Computed values

formula & space group & case & theory & remark & ΔH$_f$ [eV atom⁻¹] & measured \\
\hline
MgPb3S2SeTe & I4mm & - & PET-OMat-S (machine-learned potential) & - & -0.61 & - \\
Sc$_4$GeS$_3$ & #139 & - & DFT (PBEsol) & - & -1.76 & - \\
HfVS2Se2 & Pm & sheet, 1 layer & rVV10 & - & -1.00 & - \\
K$_5$H$_3$F$_2$ & #12 & - & DFT-LDA & doubtful: it includes the strain energy of another functional's geometry & -1.34 & - \\
Ba$_2$Rh & #164 & - & PET-MAD-S 1.6 (machine-learned potential) & - & -0.22 & - \\
ScNi$_2$Sb & #194 & - & r2SCAN+rVV10 & - & -0.62 & - \\
Ca$_2$Ag$_6$Zn & #164 & - & r2SCAN meta-GGA & - & -0.20 & - \\
ordered VCl$_{1.5}$Br$_{1.5}$ & #189 & - & SCAN+rVV10 & doubtful: it includes the strain energy of another functional's geometry & -1.47 & - \\
Pt$_2$GaSi & #11 & - & WC & doubtful: it includes the strain energy of another functional's geometry & -0.69 & - \\
Pb$_2$SnSTe$_2$ & #156 & - & MS1 & doubtful: it includes the strain energy of another functional's geometry & -0.34 & - \\
WS$_2$O & #191 & - & r2SCAN meta-GGA & - & -0.83 & - \\
Y$_2$Ni$_4$GeAs$_3$ & #115 & - & DFT (PBEsol) & - & -0.85 & - \\
Br$_{2}$Cl$_{4}$Cs$_{2}$Ru & I4/mmm, No. 139 & - & DFT-LDA & - & -1.42 & - \\
vacancy-ordered double perovskite Cs2HfBr6 & Fm-3m & - & DFT (PBEsol) & - & -1.84 & formation enthalpy -1793 kJ/mol (298 K) \\
ordered ZrS$_{1.5}$Se$_{0.5}$ & #31 & 2D form, 1 layer & DFT-LDA & doubtful: it includes the strain energy of another functional's geometry & -1.54 & - \\
epsilon-Fe$_5$Al$_8$ & - & - & HSE06 hybrid DFT & doubtful & -0.11 & - \\